{"compound": "BaV2CoO8 (10-10) surface", "space_group": "P-3", "system": "13.4 Å slab", "method": "HSE06", "electron affinity [eV]": 5.93}
{"compound": "Ca2SiS4", "space_group": "Fddd", "system": "(001) surface, 11.2 Å film", "method": "HSE03", "electron affinity [eV]": 3.04}
{"compound": "SrScCuTe3 (010) surface", "space_group": "P21/m", "system": "4.2 Å slab", "method": "optB88-vdW", "electron affinity [eV]": 3.36}
{"compound": "SrO2", "space_group": "C2/c", "system": "(010) surface, 7.6 Å film", "method": "PBEsol", "electron affinity [eV]": 1.36}
{"compound": "alpha-gallium dibromide (001) surface", "system": "15.0 Å slab", "method": "HSE06", "electron affinity [eV]": 3.14}
{"compound": "Ca2Hf3O8 (110) surface", "space_group": "C2/m", "system": "10.9 Å slab", "method": "r2SCAN", "electron affinity [eV]": 1.88}
{"compound": "Cd2HgS2Se (010) surface", "space_group": "Imm2", "system": "8.4 Å slab", "method": "r2SCAN+D3(BJ)", "electron affinity [eV]": 4.45}
{"compound": "NaICl2 (10-10) surface", "space_group": "P63/mmc", "system": "7.6 Å slab", "method": "HSE06", "electron affinity [eV]": 4.15}
{"compound": "ZnPSeS2", "space_group": "C2/m", "system": "sheet, 2 layers", "method": "rVV10", "electron affinity [eV]": 4.47}
{"compound": "KNaCdSnS4 (100) surface", "space_group": "I-4", "system": "17.4 Å slab", "method": "PBEsol", "electron affinity [eV]": 4.18}
{"compound": "lanthanum tantalate (101) surface", "space_group": "I41/a", "system": "9.7 Å slab", "method": "vdW-DF2", "electron affinity [eV]": 2.02}
{"compound": "CaHgBr2 (11-20) surface", "space_group": "R-3m", "system": "8.3 Å slab", "method": "r2SCAN", "electron affinity [eV]": 2.45}